DFT results

uncovered (0001) face of ruthenium, band of the Ru-O stretch of O bonded to Mo and Ru (mixed with the Mo-Cl stretch of Cl bonded to Mo; the higher in wavenumber of 2 such; one mode per cell) at the reacting site before the step MoO2Cl* → MoO2* + Cl* (earlier: MoO2Cl2 dissociates at its bond to Cl), 1.0 nm² per periodic cell by r2SCAN+rVV10 -> mean length of the bonds involved in the stretch 2.072 angstrom, axial component of the bond's Cartesian interatomic force constant 7.1 eV/Å², relative contribution of the named vibration to the band 77 %
wurtzite AlN with Hf on 6.25% of the cation sites and compensating vacancies on 2.08% of the cation sites, (0001) film at +1% biaxial strain, one quasi-random Al44Hf3N48 cell, lowest unconstrained path found for polarization reversal in 48 formula units by r2SCAN+rVV10 -> transition-state volume per cation 21.84 Å^3, transition-state c/a ratio 1.583, computed bandgap (at the transition state) 3.1 eV
clean (101̄0) surface of AlN, surface N atom (bonded to 3 Al, and to Sn of the adsorbate; 0.1 Å above the adsorbate-free surface's top heavy atom) beside reacted Sn(NMe2)4 (split into C4H12N2Sn (on Al and N), C2H6N (on Al and N) and C2H6N (on Al)), at a coverage of 0.59/nm² by r2SCAN ΔSCF on r2SCAN+rVV10 geometries (remark: its lab check passed, but had no case like this; other products may be lower) -> binding energy Eb of the nitrogen 1s level with respect to the vacuum level of the surface without adsorbates (calibrated to one measured line) 400.76 eV, N 1s core-level shift with respect to the substrate line -0.35 eV, initial-state contribution to the N 1s core-level shift relative to the substrate peak -0.14 eV, final-state relaxation term in BE(N 1s) − BE(substrate N 1s) -0.21 eV
organosilicate glass (SiCOH) with CH2 as a quarter of its bridges (modelled as Si32C16O48H32), reaction Si-O + H2S → Si-SH + H-O of one molecule with one Si-O bond, at one 1.62 Å bond picked for a low product, with the attacked Si bonded to 4 O, and the leaving O to 2 Si at an angle of 131° to the bond, before the molecule comes by r2SCAN+rVV10 (remark: the glass is a bond-switching model) -> q_Bader(attacked Si) 3.27 e, net Bader charge on the departing O -1.64 e
Si-O bond breaking by F⁻(aq) in SiO₂ modeled as a SiF₃-OSiH₃ cluster, associative pathway, 3 additional explicit waters, etchant concentration 1 mol/L by ωB97M-V/C-PCM//B3LYP-D4 (remark: this method missed its lab check; the change with temperature is unreliable) -> log10 of the Eyring rate constant per bond (s⁻¹) at 80 °C and 1 M etchant 6.1
zinc-blende CdTe, Zn_Cd by DFT-HSE06 -> only stable charge state q 0.00 e
Al(Me-amd)Cl2 adsorbed on Al-terminated NiAl(100), Me-amd: N,N'-dimethylacetamidinate by rev-vdW-DF2 (remark: this method missed its lab check) -> chemisorption or physisorption energy (negative if bound) -3.50 eV, ΔEf (vs. Al(s), CH₄(g), NH₃(g), HCl(g), H₂(g)) -2.55 eV
cristobalite-like GeSe₂ (space group I4̄2d, #122), C_Se by r2SCAN+rVV10 with HSE06 band edges (remark: a charge may not be stable) -> (2+/+) level relative to the valence band maximum 0.14 eV, (2+/+) level's depth below the conduction band minimum 2.23 eV
rutile GeO₂ (space group P4₂/mnm, #136), (Al_Ge + Ga_Ge) complex, charge -1, spin 1/2, about Cs symmetry, nucleus: O with 2 Ge at 1.86 to 1.88 Å and 1 Al at 1.88 Å, 2.6 Å from the atom with the most spin, mean of 2 alike by r2SCAN on HSE06 geometries -> oxygen-17 quadrupole coupling constant (QCC) 5.74 MHz, Voronoi spin population of the atom 0.046 electrons
B–O bond cleavage in B(OH)F-OSi(OH)₃ (a borosilicate glass cluster model) by H₂F₃⁻ in aqueous solution, associative pathway, 3 additional explicit waters, etchant concentration 1 mol/L by r2SCAN-D4/SMD//B3LYP-D4 (remark: this method missed its lab check; no saddle was found, so a constrained structure stands in for it) -> ΔG_TS2 (B-O breaking + 2 H transfers, T = 25 °C, relative to the free reactants) 6.2 kJ/mol
aqueous cleavage of the Si-O bond of Si(OH)3-OC(O)CH3 (a cluster model of deposited SiO2) by acid hydrolysis with H3O⁺, associative pathway, 3 additional explicit waters, etchant concentration 1 mol/L by ωB97M-V/SMD//B3LYP-D4 (remark: this method missed its lab check; probably too high, as the hydronium must stay beside the bond) -> gas-phase electronic term ΔE‡_gas of the Gibbs energy of activation at 25 °C -54.0 kJ/mol, continuum solvation contribution to the Gibbs energy of activation at 25 °C 35.2 kJ/mol, ZPE correction to the activation free energy at 25 °C 17.7 kJ/mol, thermal enthalpy contribution to ΔG‡ at 25 °C -6.4 kJ/mol, entropic barrier −TΔS‡ at 25 °C 67.3 kJ/mol
Pt(CH₃)(cod)* → Pt(CH₃)* + cod* over the Pt(111) slab, cod: 1,5-cyclooctadiene by optB88-vdW//rev-vdW-DF2 (remark: this method puts whole depositions too far uphill) -> ΔE_rxn (species adsorbed separately) 0.15 eV
amorphous In-Ga-Zn oxide (In:Ga:Zn = 2:3:1), O atom (bonded to 2 In and 2 Zn; 3.07 Å from the defect) at interstitial H (charge +1; as a hydroxyl; nearest metals Ga at 2.6 Å, Zn at 2.6 Å, In at 2.7 Å, In at 2.7 Å and In at 2.7 Å) by DFT-r2SCAN (remark: not checked against measurements; a learned potential made the glass; the structure isn't a minimum in HSE06; includes a lasting rearrangement of the glass; without the cell's charged background, about 0.2 eV higher per unit of positive charge; with the core hole its sign may differ) -> initial-state chemical shift of the O 1s binding energy from its mean in the defect-free film -0.37 eV, O 1s binding energy shift in the initial-state approximation, relative to the same atom without the defect -0.08 eV
aqueous [Ag(C2H3O2)(OH)]⁻, linear, singlet, ligand bound by 1 carboxyl O; ligand, in any protonation state: acetate by B3LYP-D4/C-PCM with no outer waters -> max. harmonic vib. freq. 3800 cm^-1
clean Ni(111) single-crystal surface, ordered monolayer of the sulfonic acid C12H26O3S (R-SO3H → RSO3* + ½ H2, R = dodecyl) by optB88-vdW on rev-vdW-DF2 geometries (remark: this kind of calculation missed its lab check) -> SAM packing density with the lowest energy per adsorbate (3.21 vs 3.85 vs 4.81) 4.81 molecules/nm²
HfO₄Zr (space group Pc, #7), S_O, polar orthorhombic phase, Hf and Zr in alternate (001) planes, charge +1, spin 1/2, on the O site with 2 Hf and 1 Zr at a mean 2.11 Å, about C1 symmetry, nucleus: Zr with 6 O at 2.03 to 2.35 Å and 1 S at 2.50 Å, 2.5 Å from the atom with the most spin by DD-PBE0 on HSE06 geometries (remark: this charge is never the stable one; the isotropic part lacks core polarization) -> Zr-91 spin-dipolar hyperfine constant A_dip (A∥ = A_iso + 2A_dip) 0.21 MHz
reaction of the OH⁻ anion with GeH₂F–SiH₃ (model compound for SiGe) that cleaves the Ge–Si linkage in water, associative pathway, 3 additional explicit waters, etchant concentration 1 mol/L by PBE0-D3(BJ)/SMD//B3LYP-D4 (remark: this method missed its lab check; the change with temperature is unreliable; ωB97M-V's barriers for Ge and SiGe are far above those from measured etch rates) -> log10 of the Eyring rate constant per bond (s⁻¹) at 80 °C and 1 M etchant -1.3
SrO-terminated SrMoO₃(001) top electrode / P4mm PbTiO₃(001) / SrO-terminated SrRuO₃(001) bottom electrode stack in short circuit, 17 cation planes thick, ending in TiO2, cubic perovskite SrRuO3 and cubic perovskite SrMoO3 strained to fit the film, abrupt single-domain model, polarized away from the top interface, at the interface that the polarization points toward by r2SCAN+rVV10 (remark: not checked against measurements) -> number of contacts per unit area between film Ti and electrode Sr atoms 26.6 per nm², closest Ti(film)···Sr(electrode) contact 3.44 angstrom, average contact length d_avg from titanium in the film to strontium in the electrode 3.44 angstrom, number of contacts per unit area between film Pb and electrode Sr atoms 6.6 per nm², closest Pb(film)···Sr(electrode) contact 3.99 angstrom, average contact length d_avg from lead in the film to strontium in the electrode 3.99 angstrom
uncovered (110) face of molybdenum, band of the Mo-O stretch of O bonded to Mo (one mode per cell) at the reacting site after the step MoOCl4 → MoOCl3* + Cl*, 1.1 nm² per periodic cell by rev-vdW-DF2 (remark: the product may have lower forms) -> mean length of the bonds involved in the stretch 1.702 angstrom
amorphous 1:3:6 indium-gallium-zinc oxide, O atom (bonded to 2 Ga and 1 Zn at 1.84 to 2.09 Å), defect-free, melt-quenched sample 7 by LAK on r2SCAN geometries (remark: such values missed their lab check; a learned potential made the glass) -> electric quadrupole coupling constant C_Q of the O-17 nucleus 5.16 MHz
clean (100) surface of TiN, C atom (in C2H5; bonded to 2 H and C, and to Ti of the surface) of the adsorbed product of the step ZnEt2 → ZnEt* + Et*, at a coverage of 0.86/nm² by r2SCAN ΔSCF on r2SCAN+rVV10 geometries (remark: not checked against measurements; the product may have lower forms) -> ΔBE (C 1s, adsorbate-free surface WF added) vs. C bonded to 3 H and C in DEZn gas -4.42 eV, initial-state part of the C 1s shift (relative to C bonded to 3 H and C in gaseous ZnEt2, after adding the adsorbate-free surface's work function) -1.50 eV, final-state (screening) part of the C 1s shift (relative to C bonded to 3 H and C in gaseous ZnEt2, after adding the adsorbate-free surface's work function) -2.92 eV
a-InZnO (In:Zn = 2:1), O atom (of a hydroxyl; neighbours In at 2.27 Å (which has 6 O), In at 2.31 Å (4 O), In at 2.32 Å (6 O); H at 0.983 Å; 0.98 Å from the defect) at interstitial H (charge -1; as a hydroxyl; nearest metals Zn at 2.4 Å, In at 2.6 Å, In at 2.7 Å, Zn at 2.8 Å and In at 2.9 Å) by DFT-r2SCAN (remark: not checked against measurements; a learned potential made the glass; it may ionize in a larger cell; metals trap two of the electrons, and in HSE06 such forms are almost never as stable as charge +1; includes a lasting rearrangement of the glass; without the cell's charged background, about 0.2 eV higher per unit of positive charge; with the core hole its sign may differ) -> initial-state chemical shift of the O 1s binding energy from its mean in the defect-free film 0.63 eV, O 1s binding energy shift in the initial-state approximation, relative to the same atom without the defect 1.46 eV
rearranged OH-bearing amorphous SiO₂ surface at an adsorbed HCl coverage of 0.7 nm⁻², 1.45 nm² slab cell by r2SCAN+rVV10 (remark: a rebuilt layer, which a real surface needn't reach; from a provisional projection; one patch of a glass that a learned potential made) -> mean ICOHP per Cl–Si bond, added Cl with 1 Si neighbours -7.88 eV, mean Cl-Si bond order (ICOBI) for added Cl bonded to 1 Si 0.87
β-Ga₂O₃, Se_O, 3-coordinate O site, mean O–Ga bond length 1.91 Å, spin-only moments 1 μB (charge +3) and 0 μB (charge +2) by HISS + one-dimensional multiphonon theory with HSE06 coupling (remark: one charge is never the lowest (negative U); the host also self-traps holes; the repulsion is overstated; such values missed their lab check badly, and real capture can be far faster) -> direct NMP hole capture cross section, 300 K, charge state +2 1.6e-23 cm²
wurtzite GaN (space group P6₃mc, #186), (Be_Ga + Mg_Ga) complex, total magnetization (μB): 1 for q = +1, 0 for q = 0 by DFT-r2SCAN (remark: one charge is never the lowest (negative U); the spin is unsure; one charge would lose its carrier to a band; from an extrapolated curve; such barriers missed their lab check, and real ones can be far lower) -> ΔEb for e⁻ capture (Marcus), initial charge state +1 0.47 eV, classical thermal barrier for hole capture from the 1D configuration-coordinate model, starting charge state 0 0.31 eV, non-radiative hole-capture barrier by Marcus theory, starting from charge state 0 0.32 eV
reaction Al(Me-amd)(CH3)2* → Al(Me-amd)(CH3)* + CH3* on Al/Cu-terminated θ-CuAl2(101), Me-amd: N,N'-dimethylacetamidinate by rev-vdW-DF2 (remark: this method missed its lab check) -> intrinsic activation energy of the surface step, from the adsorbed reactant 0.25 eV, ETS relative to the gas-phase reactant -1.12 eV
bilayer of GaSe-type GaInS2 (S-Ga-In-S from the bottom) on GaSe in AbbA BaaB stacking, sites labeled bottom to top, uppercase for anions and lowercase for cations, strained to the same lattice parameter by rev-vdW-DF2 (remark: not checked against measurements) -> change in electrostatic potential from the bottom vacuum to the top vacuum -351.5 mV, interlayer shear mode (SM) frequency for rigid layers 13.3 cm^-1, interlayer breathing mode of rigid layers 26.8 cm^-1
Rh (space group Fm3̄m, #225), random distribution of Mg on the Rh sublattice, concentration of 2.9 per 100 host sites by DFT-PBEsol -> typical Mg–Mg NN distance 4.17 angstrom, typical separation of Mg from its nearest Rh neighbour 2.66 angstrom, typical Rh–Rh NN distance 2.65 angstrom
Al(C₂H₅)₂F adsorbed on the ZrAl₃(110) surface, D0₂₃ structure, Al-terminated by rev-vdW-DF2 (remark: this method missed its lab check on binding energies; some starts fell apart, so it may be short-lived) -> adsorption free energy in the harmonic approximation at 200 °C and 10 Pa -0.27 eV, adsorption free energy in the harmonic approximation at 300 °C and 10 Pa 0.02 eV, adsorption free energy in the harmonic approximation at 400 °C and 10 Pa 0.30 eV
gas-phase abstraction reaction of Cl atoms with IrH(PF₃)₄ to give Ir(PF₃)₄ and HCl by transition-state theory with Eckart tunneling on ωB97M-V//ωB97X-D3(BJ) (remark: not checked against measurements; in ωB97M-V at 300 °C it's limited by collisions, so only an upper bound; overstated, as the saddle lies below the reactants; strong spin-orbit coupling is left out) -> base-10 logarithm of the high-pressure-limit probability of reaction per collision at 100 °C 0.0, base-10 logarithm of the high-pressure-limit probability of reaction per collision at 200 °C -0.1, base-10 logarithm of the high-pressure-limit probability of reaction per collision at 300 °C -0.2, base-10 logarithm of the high-pressure-limit probability of reaction per collision at 400 °C -0.4
oxygen vacancy near the interface of silicon (110) with SiO₂, 2-coordinated site (all Si) in amorphous SiO₂, 4.3 Å away from interface 1 by TASK (remark: one site in one model; shallow levels aren't counted) -> stable charge q for EV ≤ EF ≤ EC of Si 0.00 e
bond scission in SiF₂I₂* yielding SiFI₂* + F* on Si-terminated HfSi(210) (axes chosen so that b < c < a) by optB88-vdW//rev-vdW-DF2 (remark: the same calculation in rev-vdW-DF2 missed its lab check; an adsorbate has partly split; it probably has a faster way to split) -> intrinsic activation energy of the surface step, from the adsorbed reactant 0.74 eV